Al(CH3CH(CH2)CH3)Br2 adsorbed on the aluminum-terminated (110) face of D0₂₃-type ZrAl3; RPBE//rev-vdW-DF2 (remark: the same calculation in rev-vdW-DF2 missed its lab check on binding energies); harmonic free energy of adsorption at 10 Pa (200 °C): 0.42 eV; harmonic free energy of adsorption at 10 Pa (300 °C): 0.71 eV; harmonic free energy of adsorption at 10 Pa (400 °C): 0.99 eV
SiH3N(CH3)2(ads) on the mixed Ni–Si termination of NiSi(010) (unit cell edges b < a < c); optB88-vdW//rev-vdW-DF2 (remark: the same calculation in rev-vdW-DF2 missed its lab check on binding energies; some starts fell apart, so it may be short-lived); harmonic free energy of adsorption at 10 Pa (200 °C): -0.11 eV; harmonic free energy of adsorption at 10 Pa (300 °C): 0.19 eV; harmonic free energy of adsorption at 10 Pa (400 °C): 0.49 eV